Calculated properties

Nb8Ni2SnSi [P422] was studied in DFT (LDA), where its density of states within about 0.4 eV of the Fermi level equals 0.868 states/eV per atom.
Within DFT-PBEsol, the tin lead silicide Sn5Pb7Si4 [P3m1, #156] is found to have a density of states within about 0.4 eV of the Fermi level of 0.312 states/eV per atom.
Ti3NbCo12 intermetallic [Cmmm, #65] (-2.25% biaxial strain parallel to (010), zero out-of-plane strain) was studied in DFT-PBEsol, where its density of states within about 0.4 eV of the Fermi level equals 1.178 states/eV per atom, its energy relative to the unstrained cell equals 22.98 meV/atom and its mean in-plane stress, positive in tension equals -15.06 GPa.
La5AgPb3 [P63/mcm] (+1.6% biaxial strain in the (10-10) plane) was studied in DFT-r2SCAN (remark: doubtful), where its density of states within about 0.4 eV of the Fermi level equals 0.855 states/eV per atom.
HfTaV4 intermetallic [R-3m, #166] ((11-20)-plane biaxial strain: -4.5%) was studied in AM05 (remark: doubtful), where its density of states within about 0.4 eV of the Fermi level equals 1.313 states/eV per atom.
Within DFT (LDA), Pb3Si3P8 [P-6, #174] is found to have a density of states within about 0.4 eV of the Fermi level of 0.400 states/eV per atom.
Within optB88-vdW, the iridium cobalt nickel silicide Ir2CoNi5Si8 [Pm, #6] is found to have a density of states within about 0.4 eV of the Fermi level of 0.322 states/eV per atom.
Ta2NbCo9 [P-3m1] (+1.5% uniaxial strain along [11-20]) was studied in DFT (LDA), where its density of states within about 0.4 eV of the Fermi level equals 1.171 states/eV per atom.
PbSi2 [P3m1] (on the lattice of SnSi2) was studied in DFT-PBEsol, where its density of states within about 0.4 eV of the Fermi level equals 0.172 states/eV per atom.
La3Pt2 [R-3] was studied in DFT-PBEsol, where its density of states within about 0.4 eV of the Fermi level equals 0.946 states/eV per atom.
Zr4GeSb7 [Pm] (+0.8% biaxial strain in the (001) plane) was studied in DFT-PBEsol, where its density of states within about 0.4 eV of the Fermi level equals 0.311 states/eV per atom, its energy relative to the unstrained cell equals 1.813 meV/atom and its mean in-plane stress, positive in tension equals 1.589 GPa.
Within DFT (LDA), Cd2SSe [P4/mmm, #123] (remark: doubtful) is found to have a density of states within about 0.4 eV of the Fermi level of 0.156 states/eV per atom.